Compound  Space group  Functional  Shear modulus μ [GPa]  Young's modulus E [GPa]
Pt2TiO6  Pbcn  r²SCAN+U  105  274